First-principles data

At the r2SCAN+U level, TaVO4 in P21/c shows a shear modulus of elasticity of 108 GPa, a Young's modulus of elasticity of 281 GPa, a negative ratio of transverse to axial strain of 0.29, a mass per unit volume of 7.35 g/cm³, a bulk modulus of 226 GPa and an elastic anisotropy index Aᵁ of 1.4.
At the r2SCAN level, tetragonal Ca2Cu4Ga3Ni in P-4m2, #115 shows a shear modulus of elasticity of 21.2 GPa, a Young's modulus of elasticity of 58.7 GPa, a negative ratio of transverse to axial strain of 0.38, a mass per unit volume of 5.96 g/cm³, a bulk modulus of 82.9 GPa and an elastic anisotropy index Aᵁ of 0.70.
At the r2SCAN level, Mg3Zn7Ga2 in R-3m shows a shear modulus of elasticity of 16.6 GPa, a Young's modulus of elasticity of 46.2 GPa, a negative ratio of transverse to axial strain of 0.39, a mass per unit volume of 5.62 g/cm³, a bulk modulus of 70.4 GPa and an elastic anisotropy index Aᵁ of 1.6.
At the r2SCAN level, monoclinic Mg2O3Zn in Cc, #9 shows a shear modulus of elasticity of 47.1 GPa, a Young's modulus of elasticity of 126 GPa, a negative ratio of transverse to axial strain of 0.34, a mass per unit volume of 3.79 g/cm³, a bulk modulus of 133 GPa and an elastic anisotropy index Aᵁ of 2.4.
According to r2SCAN, BaAsO3 in P1 has a shear modulus of elasticity of 15.6 GPa, a Young's modulus of elasticity of 39.4 GPa, a negative ratio of transverse to axial strain of 0.26, a mass per unit volume of 4.67 g/cm³, a bulk modulus of 22.9 GPa and an elastic anisotropy index Aᵁ of 4.0.
According to r2SCAN, LaPtIn in P-62m has a shear modulus of elasticity of 31.4 GPa, a Young's modulus of elasticity of 84.8 GPa, a negative ratio of transverse to axial strain of 0.35, a mass per unit volume of 10.3 g/cm³, a bulk modulus of 93.4 GPa and an elastic anisotropy index Aᵁ of 0.65.
At the r2SCAN level, orthorhombic Al3LaRhSi2Y2 in Amm2, #38 shows a shear modulus of elasticity of 65.0 GPa, a Young's modulus of elasticity of 159 GPa, a negative ratio of transverse to axial strain of 0.22, a mass per unit volume of 5.07 g/cm³, a bulk modulus of 94.4 GPa and an elastic anisotropy index Aᵁ of 0.54.
According to r2SCAN+rVV10, Sn4BiSb3 in Pm-3m has a shear modulus of elasticity of 29.2 GPa, a Young's modulus of elasticity of 75.2 GPa, a negative ratio of transverse to axial strain of 0.29, a mass per unit volume of 7.48 g/cm³, a bulk modulus of 58.8 GPa and an elastic anisotropy index Aᵁ of 1.9.
At the r2SCAN+rVV10 level, orthorhombic La3P2S in Immm, #71 shows a shear modulus of elasticity of 48.4 GPa, a Young's modulus of elasticity of 121 GPa, a negative ratio of transverse to axial strain of 0.25, a mass per unit volume of 5.27 g/cm³, a bulk modulus of 81.5 GPa and an elastic anisotropy index Aᵁ of 0.98.
At the r2SCAN level, tetragonal BiNbTi2 in P4/mmm, #123 shows a shear modulus of elasticity of 62.6 GPa, a Young's modulus of elasticity of 161 GPa, a negative ratio of transverse to axial strain of 0.29, a mass per unit volume of 8.72 g/cm³, a bulk modulus of 126 GPa and an elastic anisotropy index Aᵁ of 0.08.
According to r2SCAN, trigonal Ge2InMgY in P3m1, #156 has a shear modulus of elasticity of 46.5 GPa, a Young's modulus of elasticity of 113 GPa, a negative ratio of transverse to axial strain of 0.22, a mass per unit volume of 5.31 g/cm³, a bulk modulus of 65.9 GPa and an elastic anisotropy index Aᵁ of 0.05.
According to r2SCAN, orthorhombic CaPd2SrZn in Imm2, #44 has a shear modulus of elasticity of 26.6 GPa, a Young's modulus of elasticity of 69.7 GPa, a negative ratio of transverse to axial strain of 0.31, a mass per unit volume of 5.96 g/cm³, a bulk modulus of 60.6 GPa and an elastic anisotropy index Aᵁ of 0.35.
At the r2SCAN level, orthorhombic CuRuZn6 in Cmmm, #65 shows a shear modulus of elasticity of 44.9 GPa, a Young's modulus of elasticity of 121 GPa, a negative ratio of transverse to axial strain of 0.35, a mass per unit volume of 8.62 g/cm³, a bulk modulus of 130 GPa and an elastic anisotropy index Aᵁ of 5.8.
At the r2SCAN level, orthorhombic PdPt5 in Cmmm, #65 shows a shear modulus of elasticity of 52.3 GPa, a Young's modulus of elasticity of 147 GPa, a negative ratio of transverse to axial strain of 0.40, a mass per unit volume of 19.4 g/cm³, a bulk modulus of 246 GPa and an elastic anisotropy index Aᵁ of 38.
At the r2SCAN level, TiV5Mn4 in P4/mmm shows a shear modulus of elasticity of 71.8 GPa, a Young's modulus of elasticity of 169 GPa, a negative ratio of transverse to axial strain of 0.17, a mass per unit volume of 6.32 g/cm³, a bulk modulus of 84.7 GPa and an elastic anisotropy index Aᵁ of 0.08.
According to r2SCAN, monoclinic AsAu2P2 in C2/m, #12 has a shear modulus of elasticity of 33.9 GPa, a Young's modulus of elasticity of 90.2 GPa, a negative ratio of transverse to axial strain of 0.33, a mass per unit volume of 8.78 g/cm³, a bulk modulus of 86.0 GPa and an elastic anisotropy index Aᵁ of 1.8.